Computed values

We ran PBEsol ΔSCF on r2SCAN geometries on a carbon substitutional on oxygen neighboring a gallium substitutional on zirconium in monoclinic zirconia (charge -3, on the O site with 4 Zr at 2.15 to 2.27 Å, atom: Zr with 6 O at 2.07 to 2.31 Å and 1 C at 2.18 Å, 2.2 Å from the defect) (remark: such values missed their lab check, which had only other elements) and found that its core-level Zr 3d binding-energy shift (relative to the perfect crystal) is -1.51 eV.